First-principles data

DFT (r2SCAN) run on Cs3RbK2F6 (C2/m, No. 12) finished: mean Bader charge on cesium atoms = 0.88 e, mean Bader charge on rubidium atoms = 0.88 e, mean Bader charge on potassium atoms = 0.88 e, mean Bader charge on fluorine atoms = -0.88 e
DFT (r2SCAN) run on In5Bi (R32, No. 155) finished: L* value = 94, CIELAB a* = 0.00, CIE 1976 b* coordinate = 0.00, colour coordinate C* (CIELAB) = 0.00